GaSc2YN (space group P4/mmm); r²SCAN; bulk elastic modulus: 109 GPa
NiRhTe6 (space group R-3); r²SCAN; mass density: 7.84 g/cm³
Sr4Mg3Ga (space group P4/mmm); r²SCAN; volume-normalized absorption cross section of a small nanosphere in water (400–700 nm): 35 μm²/μm³; volume-normalized absorption cross section of a small nanosphere in water (700–1350 nm): 8.4 μm²/μm³
Na4Zr5O12 (space group P-3m1); r²SCAN; formation energy from the elements: -3.12 eV per atom
UTlK2Br8 (space group P2/m); r²SCAN+U; electron band mass: 3.30 mₑ
Au5RhCa6 (space group Immm); r²SCAN; cell volume per atom: 22.8 Å³/atom
Y2Pd3Al9 (space group C2/c); r²SCAN; mean Y Bader volume: 16.0 Å3; mean Pd Bader volume: 31.1 Å3; mean Al Bader volume: 12.5 Å3
Y3Ir4P4 (space group Immm); r²SCAN; volume-normalized absorption cross section of a small nanosphere in water (400–700 nm): 11 μm²/μm³; volume-normalized absorption cross section of a small nanosphere in water (700–1350 nm): 5.6 μm²/μm³
MnZn2Ge (space group P4/mmm); r²SCAN; magnetization M: 0.00 Bohr magnetons per atom
Fe6ScGe6 (space group Cmcm); r²SCAN; electronic density of states at the Fermi level N(EF): 0.38 per eV per atom
InMgNa2 (space group F-43m); r²SCAN; interband ε2 at 0.5 eV: 26; interband ε2 at 0.75 eV: 24; interband ε2 at 1 eV: 11; interband ε2 at 1.25 eV: 4.8; interband ε2 at 1.5 eV: 6.8; interband ε2 at 2 eV: 35
PtYCa2Sr (space group P4/mmm); r²SCAN; Sr 4d PDOS at EF (states/eV/Sr atom): 0.84; Ca 3d PDOS at EF (states/eV/Ca atom): 0.31; Y 4d PDOS at EF (states/eV/Y atom): 0.83; Pt 5d PDOS at EF (states/eV/Pt atom): 0.077